Computed values

Ni6AcLa2B6C3 (Immm) / r2SCAN / density: 7.45 g/cm³ / energy above competing phases: 30 meV/atom / cohesive energy: 5.95 eV/atom / states at Fermi level: 0.35 per eV per atom
Ge2Si (P4_2/ncm) / r2SCAN+rVV10 / density: 4.29 g/cm³ / energy above competing phases: 55 meV/atom / cohesive energy: 4.26 eV/atom
Ta2WC3 (P-3m1) / r2SCAN / density: 14.84 g/cm³ / energy above competing phases: 158 meV/atom / cohesive energy: 8.15 eV/atom / states at Fermi level: 0.36 per eV per atom
Mg4Fe7CrS8O32F8 (P-1) / r2SCAN+U / density: 3.33 g/cm³ / energy above competing phases: 66 meV/atom
CsLa8Au2Ge2As5Te2 (R-3m) / r2SCAN+rVV10 / density: 6.67 g/cm³ / energy above competing phases: 16 meV/atom / cohesive energy: 5.08 eV/atom / states at Fermi level: 0.17 per eV per atom
HgPdMo3Ta (P2/m) / r2SCAN / density: 12.94 g/cm³ / energy above competing phases: 154 meV/atom / cohesive energy: 4.93 eV/atom / states at Fermi level: 0.60 per eV per atom
PtTi3N (Pm-3m) / r2SCAN / density: 8.62 g/cm³ / energy above competing phases: 18 meV/atom / cohesive energy: 6.24 eV/atom / states at Fermi level: 0.45 per eV per atom
Ag2Rb13P5 (P6_3/mmc) / r2SCAN+rVV10 / density: 3.36 g/cm³ / energy above competing phases: 0 meV/atom / cohesive energy: 2.09 eV/atom
Hf8C3N5 (Im-3m), without spin polarization / r2SCAN / density: 13.33 g/cm³ / cohesive energy: 7.76 eV/atom / states at Fermi level: 0.204 per eV per atom
InZnMg2LiO5 (Cm) / r2SCAN / density: 5.29 g/cm³ / energy above competing phases: 34 meV/atom / cohesive energy: 4.56 eV/atom
AuIrMn2 (P4/nmm) / r2SCAN / density: 13.82 g/cm³ / cohesive energy: 4.61 eV/atom / states at Fermi level: 0.28 per eV per atom
Hg3Hf5N3 (R3m) / r2SCAN / density: 14.46 g/cm³ / energy above competing phases: 36 meV/atom / cohesive energy: 5.42 eV/atom / states at Fermi level: 0.45 per eV per atom